compound  symmetry  theory  B/G ratio  longitudinal wave velocity [km/s]  speed of sound (transverse waves) [km/s]  average elastic wave velocity vm [km/s]  ΘD [K]  minimum lattice thermal conductivity κ_min [W m-1 K-1]
InPtFeO6  P42nm  r2SCAN+U  2.96  5.96  2.88  3.23  427  1.3